We ran DFT-HSE06 on the O–C complex (Oᵢ–C_Si) in alpha-quartz O₂Si [P3₂21, no. 154] (charge +1, spin 1/2, about C1 symmetry, nucleus: Si with 4 O at 1.61 to 1.62 Å, 2.97 Å from the atom with the most spin) (remark: the isotropic part lacks core polarization) and found that its smallest-magnitude principal value of the ²⁹Si hyperfine tensor is -0.64 MHz, its middle principal silicon-29 HFC value by magnitude is 0.81 MHz and its ²⁹Si A-tensor eigenvalue of greatest magnitude is 0.83 MHz.
When rhombohedral AgGeLi₂ [R3̄m, no. 166] (r2SCAN structure) is calculated with PBEsol + Boltzmann transport with a constant relaxation time (remark: the same calculation in r2SCAN missed its lab check on Hall coefficients for a constant mean free path; so anisotropic that a polycrystal's value can lie far from the mean), the normal Hall coefficient at 295 K (low field along a, negative for n-type conduction) is 0.254 ×10⁻¹⁰ m³/C, the ordinary weak-field Hall coefficient at 295 K with the field along the c axis (negative for electron-like carriers) is 3.77 ×10⁻¹⁰ m³/C and the direction-averaged ordinary low-field Hall coefficient RH at 295 K (negative for electrons) is 1.43 ×10⁻¹⁰ m³/C.
We ran RPBE + dilute-defect thermodynamics on TiSi2 [Cmcm] (0.2 at.% excess Ti) (remark: the same calculation in r2SCAN missed its lab check on diffusion in compounds) and found that its c-axis effective activation energy for diffusion mediated by Si vacancies at 300 °C, E_f + Em is 0.30 eV and its Q_eff (Si interstitial, ∥ c, 300 °C), formation plus migration is 5.75 eV.
When scission of IrCl* into Ir* and Cl* on an IrAl(110) surface exposing both Al and Ir is calculated with rev-vdW-DF2 (remark: this method missed its lab check), the reaction barrier measured from the adsorbed reactant is 0.64 eV.
When a C-for-Se substitution in alpha-GeSe [Pnma, no. 62] is calculated with DFT-HSE06 (remark: a further charge may be stable), the most positive stable charge state is 0.00 e and the lowest stable defect charge state is -2 e.
We ran ωB97M-V/SMD//B3LYP-D4 on the aqueous cleavage of the Si-N bond of Si(OH)3-NH2 (a cluster model of silicon nitride) by water (3 further explicit waters, in pure water, associative path) (remark: this method missed its lab check; ωB97M-V's Si-N barriers are far below those from measured etch rates) and found that its ΔG‡ component at 25 °C from the electronic energy in vacuum is 1.0 kJ/mol, its continuum solvation term of the activation Gibbs energy ΔG‡ at 25 °C is 0.6 kJ/mol, its ΔZPVE term in ΔG‡ (25 °C) is 7.3 kJ/mol, its thermal enthalpy contribution to ΔG‡ at 25 °C is -4.2 kJ/mol and its ΔG‡ − ΔH‡ at 25 °C (entropic term, −TΔS‡) is 49.2 kJ/mol.
We ran DFT-r2SCAN on the Zn–B complex (Zn_Ga–B_Ga) in wurtzite GaN (charge -1, C1 symmetry, local vibrational mode: the 4th highest of 8, mostly of atoms other than the defect's B, in a phonon gap) and found that its fraction of the mode's kinetic energy localized on the defect's B atom is 0.03.
When a N-for-O substitution in monoclinic ordered Hf₀.₅Zr₀.₅O₂ [Pc, no. 7] (polar orthorhombic phase, Hf and Zr in alternate (001) planes, charge 0, spin 1/2, on the O site with 2 Hf and 1 Zr at a mean 2.11 Å, about C1 symmetry, nucleus: O with 2 Zr at 2.03 to 2.15 Å and 1 Hf at 2.13 Å, 2.82 Å from the atom with the most spin) is calculated with DFT-HSE06 (remark: this charge is never the stable one), the integrated p spin density inside the atomic PAW sphere is 0.020 electrons.
When the reaction NiI* + Cl* → Ni vacancy + NiClI(g) at a top Ni atom (originally bonded to 5 Cl) on (101̄4) NiCl₂ (1.44 nm² cell) is calculated with r2SCAN+rVV10 (remark: not checked against measurements), the desorption energy (E_des) of the etch product is 3.34 eV.
We ran HSE06 at r2SCAN's lattice on the vacancy–B complex (V_N–B_Si) in β-N₄Si₃ (charge 0, Cs symmetry) and found that its mean separation of the defect's boron atom from 3 neighbouring nitrogen atoms is 1.489 Å.
When one chromium atom on an unsupported 1H-WS₂ monolayer with two neighbouring columns of sulfur removed is calculated with r2SCAN+rVV10 (remark: this method missed its lab check; a lower path may be missing), the ETS (through-sheet penetration, free atom = 0) is -0.39 eV, the transition-state energy for passing through the sheet, relative to bulk Cr is 3.35 eV and the relative energy of the pass-through transition state (zero: adatom on pristine sheet) is 0.65 eV.
We ran PBEsol (partly with r2SCAN force constants) + T-matrix and Boltzmann transport on an interstitial B atom in diamond (C) (neutral, 1 unpaired electron, 1e20 defects/cm³) (remark: the same calculation in r2SCAN missed its lab check; leaves out scattering by the defect's spin or reorientation; from a small supercell, whose images affect the defect strongly) and found that its lattice thermal conductivity suppression (1 − κL/κL,0) at 300 K is 73 % and its increase in thermal resistivity at 300 K is 1.1 m K/kW.
When (Mg, Hf)-codoped w-AlN with Mg on 16.7% and Hf on 16.7% of cation sites ((0001) film at +2% biaxial strain, one quasi-random Al32Mg8Hf8N48 cell) is calculated with DFT-r2SCAN (remark: not checked against measurements), the ε⊥^S (static, E ⊥ c) is 9.23 and the c-axis static dielectric constant, strain-clamped is 13.32.
We ran ωB97M-V/SMD//B3LYP-D4 with 12 explicit outer waters and a learned potential's vibrations on the aqueous conversion of [Zn(HO2)2(H2O)3] (trigonal bipyramidal, singlet, ligand bound by 2 O, protonated at O ×2) to [Zn(HO2)(H2O2)(OH)(H2O)3] (octahedral, singlet, ligand bound by 1 O and 1 OH, protonated at O ×2 and coordinated O) (balanced by liquid water; ligand, in any protonation state: peroxide) (remark: not checked against measurements; unsure by about 10 kJ/mol) and found that its standard-state Gibbs free energy change (25 °C) is 15.0 kJ/mol.
When CH₂CH_ads → C₂H₂_ads + H_ads on aluminum-terminated Al₃Ti(110) is calculated with rev-vdW-DF2, the dTS(C-H), breaking bond is 1.44 Å, the rigid-slab imaginary frequency at the first-order saddle point, given as a positive number is 754 cm-1, the net Bader charge of the adsorbate at the transition state is -2.46 e and the ZPE correction to Ea,fwd is -0.13 eV.
We ran rev-vdW-DF2 on dissociation of adsorbed SiH₂Cl₂ into adsorbed SiHCl₂ and an adsorbed H atom on Si-terminated MnP-type RhSi(011) (axes b < a < c) (remark: this method missed its lab check; the top lies below the separated reactants or products) and found that its reaction barrier measured from the adsorbed reactant is -0.01 eV and its apparent activation energy relative to the gas-phase reactant is -0.48 eV.
We ran r2SCAN on HSE06 geometries on a native O interstitial in cubic O₃Y₂ (charge +1, spin 1/2, about C1 symmetry, nucleus: O with 1 O at 1.32 Å and 3 Y at 2.29 to 2.97 Å, part of the defect and with the most spin) and found that its ¹⁷O quadrupole coupling constant is 14.4 MHz and its atomic spin population (Voronoi partitioning) is 0.478 electrons.
We ran r2SCAN+rVV10 on the reaction H* + H* → H2(g) (recombinative desorption) at the two atoms of one dimer (Si-H and Si-H) on H-passivated Si(001)-(2×1) with −3.0% biaxial in-plane strain (2.22 nm² cell) (remark: not checked against measurements) and found that its overall reaction energy, products separated is 2.20 eV, its surface reaction energy excluding product desorption is 2.15 eV and its energy needed to release the adsorbed product into the gas phase is 0.06 eV.
When H at an interstitial site in amorphous Ga-Zn oxide (Ga:Zn = 1:1 at. ratio) (162-atom sample no. 1) is calculated with DD-PBE0 (remark: a learned potential made the glass; not checked against measurements), the level depth EC − ε(+1/-1) with each charge at its own most stable site (charge -1 limited to the hydride form) is 0.41 eV and the thermodynamic (+1/-1) level measured downwards from the conduction band minimum, with the site optimized separately for each charge state is 0.41 eV.
When the reaction NH3 → NH2* + H* on Mo (110), bare (1.12 nm² cell) is calculated with RPBE//r2SCAN+rVV10 (remark: not checked against measurements), the energy of the adsorbed products relative to the separated reactants, with surface annealing is -1.34 eV.
When an isolated pair of neutral Sc and Cr atoms (lowest electronic state found, head-on collision, by centre-of-mass energy) is calculated with scalar-relativistic MP2 (remark: not checked against measurements; less sure, as one determinant describes the pair poorly; far from CCSD(T), as second order isn't enough), the internuclear separation at closest approach for E = 3 eV is 1.431 Å.
When an unsupported 6-cation-layer HfO₂ (100) slab cleaved from the monoclinic P21/c phase (with 2 × (O replaced by 2 F) on each face per 27 Å² cell) is calculated with r2SCAN+rVV10 (remark: not checked against measurements), the vertical distance from cation layer 1 to cation layer 2, counted from the surface and averaged over the upper and lower faces is 2.509 Å, the vertical distance from cation layer 2 to cation layer 3, counted from the surface and averaged over the upper and lower faces is 2.753 Å and the vertical distance from cation layer 3 to cation layer 4, counted from the surface and averaged over the upper and lower faces is 2.295 Å.
We ran DFT-PBEsol on Hf₀.₅Zr₀.₅O₂ (polar orthorhombic, Pca2_1) with La on 6.25% of cation sites and O-site vacancies of which 1.56% of O sites are compensating and 1.56% uncompensated (stress-free, one quasi-random Hf15Zr15La2O62 cell, single domain, axis 1 the long one and 3 along the polarization as counted from fluorite) (remark: not checked against measurements; the gap is narrow, which makes responses unsure) and found that its second-order elastic constant C11 is 344 GPa, its second-order elastic constant C22 is 349 GPa, its second-order elastic constant C33 is 343 GPa, its second-order elastic constant C23 is 118 GPa, its second-order elastic constant C13 is 109 GPa and its second-order elastic constant C12 is 138 GPa.
We ran rev-vdW-DF2 on the reaction AlH(CH3)2Br* → AlH(CH3)2* + Br* on Al-terminated γ-TiAl(110) (remark: this method puts whole depositions too far uphill; a bond is so stretched that an adsorbate may be little more than its pieces) and found that its ΔrE for separately adsorbed species is 0.05 eV.